Simulation summary

crystal	space group	system	method	binding energy of one added H atom [eV]	volume that one added H atom takes up [Å³]	change of the cell's net moment with one H atom added [μB]
ScNiGa4	#63	H interstitial (H_{i})	DFT (r2SCAN)	-0.60	3.9	0.00